Computed values

| compound | system | theory | remark | mean energy of the minority-spin Nb d level in the conduction band (above the valence band edge) [eV] | bottom of the minority-spin Nb d level in the conduction band (above the valence band edge) [eV] | top of the minority-spin Nb d level in the conduction band (above the valence band edge) [eV] | electron occupancy of the spin-down (minority) Nb d level in the conduction band [%] | share on Nb of the minority-spin Nb d level in the conduction band [%] |
|---|---|---|---|---|---|---|---|---|
| R3m-phase InGaZnO4 doped on the Ga site at Nb/(Nb + Ga) = 25 at.% (3.1×10²¹ Nb atoms/cm³) | gallium and zinc occupying different crystal layers, neutral dopant superlattice, r2SCAN cell parameters of the undoped host, site symmetry m (Cs), SOC excluded | r²SCAN | not checked against measurements; another form is close in energy, and other methods may prefer it; dopant states pin the Fermi level, so the carrier count is an estimate | 4.70 | 4.14 | 5.34 | 0.0 | 62 |